First-principles data

RbTaF6 in P42/mcm by G0W0 with spin-orbit coupling => calculated band gap 11.23 eV